DFT results

crystal & symmetry & system & method & surface energy per unit area [J m-2] \\
\hline
GeSi$_3$Ti$_2$ (001) & P2/c & d$_{slab}$ = 8.6 Å & PET-OMAD-S (machine-learned potential) & 1.91 \\